First-principles data

* zirconium oxide (ZrO2) (Pca21), Ir_Zr: HSE06 hybrid DFT lower limit of the stable charge states -3 e
* 2H-molybdenum(IV) sulfide (P63/mmc), Ce_Mo: DD-RSH-CAM (remark: not checked against measurements) lower limit of the stable charge states -2 e
* zinc-blende Ge0.5Si0.5 (F-43m), Fe_Ge: DD-RSH-CAM (remark: a further charge may be stable; a charge may not be stable; this method missed its lab check) lower limit of the stable charge states -2 e